1. hydrogenated amorphous silicon carbon nitride (SiCN:H) with 21 at.% H (model composition Si₄₆N₃₂C₂₆H₂₈), reaction Si-H + NH3 → Si-NH2 + H2 of one molecule with one Si-H bond, local environment of one 1.49 Å bond selected for an energetically low transition state: target Si linked to 1 H and 3 N, outgoing H to 1 Si: PBE0-D3(BJ) on r2SCAN+rVV10 geometries (remark: the glass is a bond-switching model; this glass's gap and easiest reactions may be those of defects) calculated gap of the cell at Γ (before the molecule comes) 3.19 eV, calculated gap of the cell at Γ (with the molecule beside it, before it reacts) 3.22 eV, calculated gap of the cell at Γ (in the product) 3.17 eV
2. amorphous Al2SiO5, reaction Si-O + HF → Si-F + H-O of one molecule with one Si-O bond, at one 1.7 Å bond picked as typical, with the attacked Si bonded to 4 O, and the leaving O to 2 Si and 1 Al at angles of 92° and 139° to the bond: PBE0-D3(BJ) on r2SCAN+rVV10 geometries (remark: a learned potential made the glass) calculated gap of the cell at Γ (before the molecule comes) 6.47 eV, calculated gap of the cell at Γ (with the molecule beside it, before it reacts) 6.50 eV, calculated gap of the cell at Γ (at the transition state) 6.52 eV, calculated gap of the cell at Γ (in the product) 6.29 eV
3. a-SiOCN containing 11 at.% H (Si₄₀O₄₀N₁₈C₁₀H₁₄ cell), reaction Si-N + NH3 → Si-NH2 + H-N of one molecule with one Si-N bond, at one 1.75 Å bond picked for a low transition state and for a low product, with the attacked Si bonded to 2 O and 2 N, and the leaving N to 3 Si at angles of 125° and 126° to the bond: PBE0-D3(BJ) on r2SCAN+rVV10 geometries (remark: the glass is a bond-switching model) calculated gap of the cell at Γ (before the molecule comes) 6.04 eV, calculated gap of the cell at Γ (with the molecule beside it, before it reacts) 6.04 eV, calculated gap of the cell at Γ (at the transition state) 6.05 eV, calculated gap of the cell at Γ (in the product) 6.04 eV
4. F-doped silicon oxide (SiOF) with 7 at.% F (amorphous Si₃₆F₈O₆₈ model), reaction Si-O + NH3 → Si-NH2 + H-O of one molecule with one Si-O bond, site selected as typical, Si–O distance 1.62 Å, first shell of 4 O for the attacked Si and 2 Si for the leaving O, Si–O–Si = 142°: PBE0-D3(BJ) on r2SCAN+rVV10 geometries (remark: the glass is a bond-switching model) calculated gap of the cell at Γ (before the molecule comes) 8.47 eV, calculated gap of the cell at Γ (with the molecule beside it, before it reacts) 7.91 eV, calculated gap of the cell at Γ (at the transition state) 7.14 eV, calculated gap of the cell at Γ (in the product) 7.55 eV
5. borophosphosilicate glass with three B and two P to 14 Si (modelled as Si28B6P4O75), reaction P-O + HF → P-F + H-O of one molecule with one P-O bond, at one 1.57 Å bond picked as typical, with the attacked P bonded to 4 O, and the leaving O to 1 P and 1 Si at an angle of 134° to the bond: r2SCAN+rVV10 (remark: the glass is a bond-switching model; the highest of 2 saddles; the H passes by way of another atom; a higher saddle may lie on the way) calculated gap of the cell at Γ (at the transition state) 5.44 eV
6. a-SiBCN containing 8 at.% H (Si₂₈B₂₄N₅₄C₈H₁₀ cell), reaction B-C + H2O → B-OH + H-C of one molecule with one B-C bond, for a single B–C bond of 1.61 Å chosen as representative, the attacked B having 2 N and 1 C nearest neighbours and the leaving C having 1 B and 3 Si, at 102°, 110° and 132° to the bond: PBE0-D3(BJ) on r2SCAN+rVV10 geometries (remark: the glass is a bond-switching model; this glass's gap and easiest reactions may be those of defects; a higher saddle may lie on the way) calculated gap of the cell at Γ (at the transition state) 4.30 eV
7. hydrogenated amorphous silicon carbon nitride (SiCN:H) with 39 at.% H (model composition Si₃₆N₂₂C₂₈H₅₄), reaction Si-H + H2 → Si-H + H2 of one molecule with one Si-H bond, local environment of one 1.48 Å bond selected for an energetically low transition state: target Si linked to 1 H and 3 C, outgoing H to 1 Si: PBE0-D3(BJ) on r2SCAN+rVV10 geometries (remark: the glass is a bond-switching model) calculated gap of the cell at Γ (before the molecule comes) 5.67 eV, calculated gap of the cell at Γ (with the molecule beside it, before it reacts) 5.65 eV, calculated gap of the cell at Γ (in the product) 5.67 eV
8. hydrogenated amorphous silicon, with 10% H (modelled as H12Si108), reaction Si-Si + NH3 → Si-NH2 + H-Si of one molecule with one Si-Si bond, at one 2.48 Å bond picked for a low transition state, with the attacked Si bonded to 1 H and 3 Si, and the leaving Si to 4 Si at angles of 101°, 118° and 126° to the bond: r2SCAN+rVV10 (remark: a learned potential made the glass; the highest of 2 saddles) calculated gap of the cell at Γ (at the transition state) 1.15 eV